Task: estimate the DFT (r2SCAN) result for La5Ga4 (space group C2/m).
Answer: volume-normalized absorption cross section of a small nanosphere in water (400–700 nm) 19 μm²/μm³ and volume-normalized absorption cross section of a small nanosphere in water (700–1350 nm) 5.2 μm²/μm³

Task: estimate the DFT (r2SCAN) result for Ga4 Sr1 Zn6 (space group P-6m2).
Answer: volume-normalized absorption cross section of a small nanosphere in water (400–700 nm) 7.9 μm²/μm³ and volume-normalized absorption cross section of a small nanosphere in water (700–1350 nm) 2.2 μm²/μm³

Task: estimate the DFT (r2SCAN) result for La1 Mg8 (space group I4/mmm).
Answer: volume-normalized absorption cross section of a small nanosphere in water (400–700 nm) 13 μm²/μm³ and volume-normalized absorption cross section of a small nanosphere in water (700–1350 nm) 2.8 μm²/μm³

Task: estimate the DFT (r2SCAN) result for Sc5Sn3Se (space group P63/mcm).
Answer: volume-normalized absorption cross section of a small nanosphere in water (400–700 nm) 15 μm²/μm³ and volume-normalized absorption cross section of a small nanosphere in water (700–1350 nm) 5.2 μm²/μm³

Task: estimate the DFT (r2SCAN) result for Hf1 Ir6 Si4 (space group P-6m2).
Answer: volume-normalized absorption cross section of a small nanosphere in water (400–700 nm) 10 μm²/μm³ and volume-normalized absorption cross section of a small nanosphere in water (700–1350 nm) 4.6 μm²/μm³

Task: estimate the DFT (r2SCAN) result for Al2 Ca1 Pt1 (space group R3m).
Answer: volume-normalized absorption cross section of a small nanosphere in water (400–700 nm) 34 μm²/μm³ and volume-normalized absorption cross section of a small nanosphere in water (700–1350 nm) 8.2 μm²/μm³

Task: estimate the DFT (r2SCAN) result for Cu1 Si3 Sr1 Y1 (space group Fmmm).
Answer: volume-normalized absorption cross section of a small nanosphere in water (400–700 nm) 13 μm²/μm³ and volume-normalized absorption cross section of a small nanosphere in water (700–1350 nm) 5.6 μm²/μm³

Task: estimate the DFT (r2SCAN) result for Ge4 Ir3 La2 Pt1 (space group P-4m2).
Answer: volume-normalized absorption cross section of a small nanosphere in water (400–700 nm) 19 μm²/μm³ and volume-normalized absorption cross section of a small nanosphere in water (700–1350 nm) 5.4 μm²/μm³